Simulation summary

1. N6 Ta3 Ti1 V2 (P-6): DFT-LDA formation energy -1.55 eV atom⁻¹
2. Ga2 Sc1 (Cmcm): HSE mean density of states in a window of roughly ±0.2 eV centred on EF 0.408 states/eV per atom
3. Cd1 P1 Se3 (R-3): DFT-LDA formation energy -0.28 eV atom⁻¹
4. Be1 S2 Zn1 (P-4m2): RPA@r²SCAN alloy formation enthalpy from the F-43m parent compounds ZnS and BeS 34.74 meV/atom
5. Sr2Pd3In (R-3m): MACE-MPA-0 (machine-learned potential) min. optical phonon freq. at Γ (imag. as negative) 56.23 cm^-1
6. Ge1 In2 S6 Si1 (Cm): DFT-LDA (remark: doubtful) reciprocal of the direction-averaged inverse hole effective mass 0.668 m₀
7. Fe1 Se2 Zn1 (P-4m2): rVV10 (remark: not the ground state) mean atomic volume 22.5 Å3/atom
8. Cu1 Hf1 Rh2 (P4/mmm): GGA-PBEsol mean density of states in a window of roughly ±0.2 eV centred on EF 0.874 states/eV per atom, Fermi-surface average of vF 2.879 10⁵ m/s
9. Ag1 Bi1 Cu1 (F-43m): MACE-MPA-0 (machine-learned potential) mean atomic volume 21.8 Å3/atom
10. F6 N1 O2 Pt1 (Cmmm), external pressure of 6 GPa: r²SCAN+D3(BJ) magnetic moment 0.10 μB/atom
11. In1 Lu1 Nb2 O8 (Cm): GGA-PBEsol reciprocal of the direction-averaged inverse hole effective mass 3.466 m₀, Hill-averaged shear modulus GH 42.99 GPa, Young's modulus (Voigt–Reuss–Hill average) 118.2 GPa, Hill-averaged Poisson ratio 0.374, longitudinal wave velocity of the polycrystalline aggregate 6.083 km s⁻¹
12. Pt1 Zr3 (Pm-3n): HSE longitudinal wave velocity of the polycrystalline aggregate 4.243 km s⁻¹, transverse acoustic velocity vT in polycrystalline form 1.633 km s⁻¹, θD^el 203.0 K